{"formula": "AlN", "case": "native aluminum interstitial (Al_{i}), charge 0, spin 1/2, about Cs symmetry, nucleus: Al with 4 N at 1.89 to 2.12 Å and 1 Al at 2.48 Å, 3.0 Å from the atom with the most spin, mean of 2 alike", "xc": "r2SCAN on HSE06 geometries", "²⁷Al nuclear quadrupole coupling constant (NQCC) [MHz]": 11.9, "net spin within the atom's Voronoi cell [electrons]": 0.078}
{"formula": "theta-Al2O3", "sg": "C2/m", "case": "N on O's site, charge 0, spin 1/2, on the O site with 3 Al at a mean 1.79 Å, about Cs symmetry, nucleus: Al with 5 O at 1.88 to 2.02 Å and 1 N at 1.91 Å, 1.91 Å from the atom with the most spin", "xc": "PBEsol on HSE06 geometries", "²⁷Al nuclear quadrupole coupling constant (NQCC) [MHz]": -7.28, "net spin within the atom's Voronoi cell [electrons]": -0.001}
{"formula": "Si", "case": "aluminum-vacancy complex (Al_{Si}–V_{Si}), charge -2, spin 1/2, about C2h symmetry, nucleus: Al with 6 Si at 2.70 to 2.74 Å, part of the defect, 2.73 Å from the atom with the most spin", "xc": "DD-PBE0 on HSE06 geometries", "²⁷Al nuclear quadrupole coupling constant (NQCC) [MHz]": 2.05, "net spin within the atom's Voronoi cell [electrons]": 0.025}